We ran MACE-MPA-0 (machine-learned potential) on Sn₂GeC (P4̄m2, No. 115) and found that its energy relative to the composition-weighted average of SnC and SnGe in their F4̄3m forms is 122.8 meV atom⁻¹.